{"formula": "C₂H₆Mg", "sg": "P2₁/c, #14", "xc": "r2SCAN+D3(BJ)", "density ρ [g/cm^3]": 1.212, "average nearest-neighbour interatomic distance [Å]": 1.211, "unit-cell parameter a [Å]": 3.826, "lattice parameter b [Å]": 6.241, "lattice parameter c [Å]": 7.250, "cell angle beta (conventional cell) [deg]": 120.6}
{"formula": "Mo3P2", "sg": "P4/mbm", "xc": "r²SCAN", "density ρ [g/cm^3]": 8.256, "average nearest-neighbour interatomic distance [Å]": 2.483, "unit-cell parameter a [Å]": 6.657, "lattice parameter c [Å]": 3.175, "average nearest-neighbor distance at the 9-coordinate P site [Å]": 2.563}